{"compound": "Cl-covered Si(110)", "system": "reaction GeCl2(g) + Cl* → GeCl3* (insertion in a surface bond) at a surface Si atom, 1.25 nm² cell", "method": "r2SCAN+rVV10", "remark": "includes the strain of a crowded layer", "zero-point correction to the activation barrier (from the adsorbed state) [eV]": -0.01, "zero-point correction to the transition-state energy (relative to the separated reactants) [eV]": 0.00, "zero-point correction to the adsorption energy before reaction [eV]": 0.01, "zero-point correction to the reaction energy (from the separated reactants to the product) [eV]": 0.03}
{"compound": "single-silanol-terminated (101) surface of α-cristobalite SiO2 with a hydroxyl density of 4.9 nm⁻²", "system": "etch step (*O)3SiF + NH3(g) → (*O)2SiF(NH2) + *OH (NH3 breaking the Si-O back bond), 1.63 nm² surface cell", "method": "r2SCAN+rVV10", "zero-point correction to the activation barrier (from the adsorbed state) [eV]": -0.04, "zero-point correction to the transition-state energy (relative to the separated reactants) [eV]": 0.06, "zero-point correction to the adsorption energy before reaction [eV]": 0.1, "zero-point correction to the reaction energy (from the separated reactants to the product) [eV]": 0.07}